Simulation summary

Pca2₁ ZrO₂ with 6.25% Ga on cation sites, compensated by vacancies on 1.56% of O sites ((111) film, ε_xx = ε_yy = +1%, single SQS cell (Zr₃₀Ga₂O₆₃)) was studied in r2SCAN+rVV10, where its average Born effective charge of Ga equals 3.50 e, its average Born effective charge of Zr equals 5.34 e and its average Born effective charge of O equals -2.65 e.